Computed values

Crystal; Symmetry; Case; Method; Centre-to-centre vertical distance between the film's highest and lowest atoms other than hydrogen [Å]; Minimum pair distance r_min (H atoms omitted) [Å]
SnGe; P63mc; (10-10) surface, 7.5 Å film, hydrogen-capped; r2SCAN; 4.906; 2.632
SnGe2(001) surface; No. 141; 9.0 Å film, hydrogen-capped; r2SCAN; 7.498; 2.511
α-Sn(311) surface; No. 227; 5.9 Å film, hydrogen-capped; r2SCAN; 5.487; 2.806
ordered Si0.5Sn0.5(100) surface; No. 53; 4.2 Å film, hydrogen-capped; r2SCAN; 2.245; 2.352
ordered Ge0.25Si0.75(110) surface; No. 122; 15.5 Å film, hydrogen-capped; HSE06; 13.60; 2.340
SiGe; Pnnm; (001) surface, 7.9 Å film, hydrogen-capped; HSE06; 5.841; 2.337